r2SCAN meta-GGA predicts that Ti$_{6}$C$_{5}$N in C2/m has an average distance from the N site to its 6 nearest neighbors of 2.157 Å.